When H interstitial near the amorphous ZrO<sub>2</sub>/amorphous Al<sub>2</sub>O<sub>3</sub> interface (3.3 Å into the amorphous ZrO2 from interface 1, bonded to 1 O at charge +1, bonded to 2 Zr at charge -1) is calculated with HSE (remark: one site in one model; a metastable level; this method missed its lab check), the transition level above valence band of amorphous ZrO2 (0/-1) is 1.94 eV, the transition level below conduction band of amorphous ZrO2 (0/-1) is 3.12 eV, the transition level above valence band of amorphous Al2O3 (0/-1) is 1.98 eV and the transition level below conduction band of amorphous Al2O3 (0/-1) is 3.46 eV.